{"compound": "WCoIr", "space_group": "Imma", "method": "PET-OMat-S (machine-learned potential)", "remark": "doubtful: the cell and its end members may not have kept one structure", "alloy formation enthalpy from the Fd-3m parent compounds WCo2 and WIr2 [meV per atom]": -112.0}
{"compound": "W2CoIr3", "space_group": "R-3m", "method": "PET-OMat-S (machine-learned potential)", "remark": "not the ground state; doubtful: the cell and its end members may not have kept one structure", "alloy formation enthalpy from the Fd-3m parent compounds WCo2 and WIr2 [meV per atom]": -109.7}